First-principles data

Within DFT-r2SCAN, orthorhombic SrGa2Se2S2 (space group Cccm) is found to have a r2SCAN gap without the coupling of 2.60 eV.